First-principles data

Calculations on oxygen vacancy in low-density amorphous InGaZnO4 (5.53 g/cm³) (sample #5, 168 atoms) with DD-PBE0 + transition-state theory with r²SCAN prefactors (remark: a learned potential made the glass; not checked against measurements; corrected for the glass's own relaxation) yield an activation energy for defect diffusion (charge +2, 100–400 °C) of 1.50 eV and a lg(D_0 / cm² s⁻¹), charge state +2, Arrhenius fit over 100–400 °C of -1.4.